compound & space group & system & functional & remark & bulk modulus B [GPa] \\
\hline
PbCaTeO6 & P312 & - & DFT-r2SCAN & - & 99 \\
SnPbO3 & R-3 & - & PET-MAD-S 1.6 (machine-learned potential) & doubtful: it relaxed to a cell whose proportions differ from the given one's by over 8% & 40 \\
ordered GaP0.2Sb0.8 & I-4 & at 3 GPa & PET-OMAD-S (machine-learned potential) & - & 67 \\
Ni2NdMgP2 & P-3m1 & - & SevenNet-l3i5 (machine-learned potential) & - & 132 \\